DFT results

Sc2O (11-20) in #164 (6.4 Å thick film) was studied in PBEsol, where its vacuum work function equals 3.15 eV.
In3Ga2As4Sb (11-20) in #160 (4.2 Å thick film) was studied in LDA, where its CBM depth below vacuum equals 3.81 eV.
InMnTiS3 in Cmcm was studied in PBEsol (remark: not the ground state), where its cell length a equals 3.388 angstrom, its lattice parameter b equals 12.81 angstrom and its c-axis lattice parameter equals 9.456 angstrom.
Within HSE06, BeAg2I4 (101) in #121 (16.7 Å thick film) is found to have a surface energy γ of 0.07 J/m².